DFT results

* β-silicon carbide, complex of a nitrogen substitutional on carbon and a vacant silicon site (N_C–Va_Si), 3C polytype, charge -1, spin 1, about C3v symmetry, nucleus: C with 4 Si at 1.88 to 1.91 Å, 2.97 Å from the atom with the most spin, mean of 6 alike: PBEsol on HSE06 geometries carbon-13 contact hyperfine coupling 6.16 MHz, dipolar part of the ¹³C hyperfine interaction, (A∥ − A_iso)/2 1.83 MHz, atomic spin population (Voronoi partitioning) 0.034 electrons